{"formula": "TlBiFe2O5", "sg": "P4/mmm, No. 123", "xc": "r2SCAN with spin-orbit coupling in second variation", "orbital moment m_L of the most magnetic atom calculated with r²SCAN [μB]": 0.018}
{"formula": "ScTi4S4", "sg": "Cm, No. 8", "xc": "r2SCAN meta-GGA", "atomic volume [Å3/atom]": 17.4}
{"formula": "LiFe2SbO6", "sg": "Pnn2", "xc": "r2SCAN+U", "atomic volume [Å3/atom]": 10.6}
{"formula": "ZrTiGe", "sg": "P4/nmm", "xc": "r2SCAN meta-GGA", "total magnetic moment per atom [μB/atom]": 0.30}